* Co3Cr(PO4)4 (Pm, no. 6): r2SCAN+U electron effective mass perpendicular to the bc plane 9.8 m_e
* SmHS (P-6m2, no. 187): r2SCAN ab-plane effective electron mass 0.26 m_e, electron effective mass along the c axis 0.50 m_e
* PbSc2Se4 (Pnma): r2SCAN+rVV10 conduction-band effective mass along a 0.71 m_e, b-axis electron effective mass 0.73 m_e, electron effective mass along the c axis 1.1 m_e
* RbLiUSe3 (Cmcm, no. 63): r2SCAN+rVV10 electron effective mass along the c axis 3.4 m_e, conduction-band effective mass along a 10 m_e
* barium tetrafluoroborate (Ba(BF4)2) (C2/m, no. 12): r2SCAN electron effective mass along a direction 6° from [001] 0.63 m_e, b-axis electron effective mass 1.4 m_e, m_e* at 6° from the (100) plane normal 1.5 m_e
* Li2Ti2NiPdGa2 (P-4m2): r2SCAN ab-plane effective electron mass 2.5 m_e, electron effective mass along the c axis 1.1 m_e
* Lu2Br3 (C2/m): r2SCAN+rVV10 b-axis electron effective mass 0.85 m_e, electron effective mass along a direction 6° from [001] 1.7 m_e, m_e* at 6° from the (100) plane normal 3.3 m_e
* AcCoNbO6 (C2): r2SCAN+U m_e* at 4° from the (100) plane normal 16 m_e, b-axis electron effective mass 19 m_e
* Hf2TiSe6 (C2/m, no. 12): r2SCAN+rVV10 b-axis electron effective mass 0.27 m_e, m_e* (12° from c*) 0.98 m_e, effective electron mass at 12° to the a direction 2.2 m_e
* FrCuVF6 (Imma, no. 74): r2SCAN+U conduction-band effective mass along a 9.1 m_e, electron effective mass along the c axis 22 m_e, b-axis electron effective mass 48 m_e
* yttrium oxyorthogermanate (Y2GeO5) (Pnma, no. 62): r2SCAN b-axis electron effective mass 0.46 m_e, electron effective mass along the c axis 0.50 m_e, conduction-band effective mass along a 0.54 m_e
* C8H5FeNO2 (P212121): r2SCAN+rVV10 electron effective mass along the c axis 4.5 m_e, b-axis electron effective mass 7.2 m_e, conduction-band effective mass along a 11 m_e
* KCrGeS3 (P2_1/m, no. 11): r2SCAN electron mass 15° off the [101] direction 0.82 m_e, b-axis electron effective mass 0.92 m_e, conduction-band effective mass along the [10−1] axis 3.2 m_e
* IrTe6Br3 (R-3c, no. 167): r2SCAN+rVV10 ab-plane effective electron mass 0.76 m_e, electron effective mass along the c axis 0.24 m_e
* strontium nitride iodide (Sr2NI) (R-3m, no. 166): r2SCAN+rVV10 ab-plane effective electron mass 0.48 m_e, electron effective mass along the c axis 0.57 m_e
* Ba2LaAlTe5 (Cmc2_1, no. 36): r2SCAN+rVV10 conduction-band effective mass along a 0.18 m_e, electron effective mass along the c axis 0.64 m_e, b-axis electron effective mass 4.6 m_e
* KIn2TiCl6 (P-1, no. 2): r2SCAN+U+rVV10 electron effective mass at 5° from the b axis 2.9 m_e, m_e* (23° from c*) 5.3 m_e, m_e* at 8° from the (100) plane normal 9.7 m_e
* YSbI6 (C2, no. 5): r2SCAN+rVV10 electron mass 5° off the [101] direction 0.61 m_e, b-axis electron effective mass 2.1 m_e, electron mass 5° off the [10−1] direction 3.3 m_e
* Tl2Cr2TeS6 (C2/m, no. 12): r2SCAN electron mass 3° off the [10−1] direction 0.43 m_e, electron mass 15° off the [101] direction 0.76 m_e, b-axis electron effective mass 0.93 m_e
* InGaS3 (C2/m, no. 12): r2SCAN+rVV10 b-axis electron effective mass 0.21 m_e, electron effective mass along a direction 8° from [001] 0.25 m_e, m_e* at 8° from the (100) plane normal 0.30 m_e
* Cs6Cr2O7 (P2_1/c, no. 14): r2SCAN+U effective electron mass at 11° to the a direction 18 m_e, m_e* (11° from c*) 46 m_e
* K2SrP2O7 (P2_1/c, no. 14): r2SCAN electron mass 11° off the [10−1] direction 0.51 m_e, b-axis electron effective mass 0.52 m_e, electron mass 16° off the [101] direction 0.54 m_e
* CaCrO4 (I41/amd): r2SCAN ab-plane effective electron mass 1.5 m_e, electron effective mass along the c axis 1.4 m_e
* Rb2ZnPt2O6 (C2/m): r2SCAN electron mass 16° off the [10−1] direction 1.1 m_e, b-axis electron effective mass 1.5 m_e, electron mass 5° off the [101] direction 6.3 m_e
* rubidium germanium tribromide (RbGeBr3) (R3m, no. 160): r2SCAN+rVV10 ab-plane effective electron mass 0.35 m_e, electron effective mass along the c axis 0.22 m_e
* NaTlP2O7 (P-1, no. 2): r2SCAN electron mass 22° off the [1−11] direction 0.50 m_e, electron mass 5° off the [110] direction 0.56 m_e, electron mass 22° off the [10−1] direction 0.96 m_e
* Sr3H5At (Cmcm): r2SCAN b-axis electron effective mass 0.43 m_e, electron effective mass along the c axis 0.57 m_e, conduction-band effective mass along a 0.88 m_e
* C12H5N5O2S6 (P-1, no. 2): r2SCAN+rVV10 effective mass of electrons (12° from the normal to the a–c plane) 3.3 m_e, electron effective mass along a direction 16° from [001] 6.4 m_e, m_e* at 12° from the (100) plane normal 44 m_e
* FrLi3S2 (C2/m, no. 12): r2SCAN electron mass 20° off the [10−1] direction 0.32 m_e, b-axis electron effective mass 0.37 m_e, electron mass 17° off the [101] direction 0.38 m_e
* Ba2CrTaO6 (P6_3/mmc, no. 194): r2SCAN+U ab-plane effective electron mass 0.93 m_e
* Cs3Sb2Br6Cl3 (P-3m1, no. 164): r2SCAN+rVV10 ab-plane effective electron mass 0.40 m_e, electron effective mass along the c axis 0.49 m_e
* K2PbUTe4 (P2/m): r2SCAN+rVV10 b-axis electron effective mass 2.6 m_e, electron mass 3° off the [10−1] direction 24 m_e